PBEsol run on rhombohedral MgGd3O [R-3m, No. 166], Ca_Mg, 1 in 6 finished: lattice constant a = 6.832 Å, lattice constant c = 8.399 Å, mean distance from the doped site to its 12 nearest neighbours = 3.445 Å, change in volume per atom = 1.300 %
r²SCAN run on Ti3Zn2Ga [C2/m] finished: lattice constant a = 3.997 Å, lattice constant b = 11.98 Å, lattice constant c = 3.824 Å
r²SCAN run on rhombohedral Cd6S4SeTe [R3, No. 146] finished: lattice constant a = 7.390 Å, lattice constant c = 20.87 Å
r²SCAN run on tetragonal Nb2MnSi2 [P4/mbm, No. 127], Ge_Si, 1 in 12 (remark: not the ground state) finished: lattice constant a = 6.510 Å, lattice constant c = 3.565 Å, mean distance from the doped site to its 9 nearest neighbours = 2.613 Å, change in volume per atom = 0.576 %
r²SCAN run on monoclinic calcium tungstate (CaWO4) [C2/c, No. 15], Se_O, 1 in 16 finished: lattice constant a = 7.696 Å, lattice constant b = 11.69 Å, lattice constant c = 5.413 Å, mean distance from the doped site to its nearest neighbour = 2.326 Å, change in volume per atom = 8.027 %
r²SCAN run on orthorhombic barium disilicide [Pnma, No. 62], Pt_Si (site 2 of 3), 1 in 16 finished: lattice constant a = 8.819 Å, lattice constant b = 6.768 Å, lattice constant c = 11.79 Å, mean distance from the doped site to its 3 nearest neighbours = 2.502 Å, change in volume per atom = -0.910 %
r²SCAN run on tetragonal Pt2Au [I4/mmm, No. 139] finished: lattice constant a = 2.812 Å, lattice constant c = 12.13 Å, density = 20.32 g/cm³, mean distance to the nearest neighbour = 2.785 Å, shortest distance between two atoms = 2.771 Å
r²SCAN run on rutile SnO2 [P42/mnm] finished: lattice constant a = 4.760 Å, lattice constant c = 3.201 Å [expt.: a = 4.75, c = 3.19 Å (rutile type)]